## RuSi (space group Pm-3m), in uniaxial strain normal to (111), lateral lattice held
GGA-PBEsol results
remark: past the first instability in r2SCAN
true axial stress σ<sub>t</sub> under 63% tensile strain: 35.4 GPa
true axial stress σ<sub>t</sub> under 66% tensile strain: 35.2 GPa

## tetragonal titanium(IV) oxide (space group I4<sub>1</sub>/amd), anatase-type lattice, tensile strain along [110] under uniaxial stress, other stresses relaxed
r²SCAN results
remark: past the first instability in r2SCAN
true axial stress σ<sub>t</sub> under 37.5% tensile strain: 47.0 GPa
true axial stress σ<sub>t</sub> under 40% tensile strain: 47.4 GPa
true axial stress σ<sub>t</sub> under 42.5% tensile strain: 47.5 GPa
true axial stress σ<sub>t</sub> under 45% tensile strain: 47.4 GPa
true axial stress σ<sub>t</sub> under 47.5% tensile strain: 47.0 GPa
true axial stress σ<sub>t</sub> under 50% tensile strain: 46.4 GPa

## hexagonal cobalt metal (space group P6<sub>3</sub>/mmc), uniaxial strain ε<sub>zz</sub>, z ⊥ (0001), ε<sub>xx</sub> = ε<sub>yy</sub> = ε<sub>xy</sub> = 0
RPBE results
remark: past the first instability in PBEsol
true axial stress σ<sub>t</sub> under 12% tensile strain: 27.0 GPa
true axial stress σ<sub>t</sub> under 15% tensile strain: 29.8 GPa
true axial stress σ<sub>t</sub> under 18% tensile strain: 31.5 GPa
true axial stress σ<sub>t</sub> under 21% tensile strain: 32.4 GPa
true axial stress σ<sub>t</sub> under 24% tensile strain: 32.6 GPa
true axial stress σ<sub>t</sub> under 27% tensile strain: 32.4 GPa

## tetragonal copper dialuminide (space group I4/mcm), C16 crystal, stretched in the [100] direction, cell otherwise free to relax
r²SCAN results
true axial stress σ<sub>t</sub> under 9.4% tensile strain: 11.4 GPa
true axial stress σ<sub>t</sub> under 10% tensile strain: 11.7 GPa
true axial stress σ<sub>t</sub> under 11.2% tensile strain: 11.9 GPa
true axial stress σ<sub>t</sub> under 11.9% tensile strain: 11.8 GPa
true axial stress σ<sub>t</sub> under 12.5% tensile strain: 11.1 GPa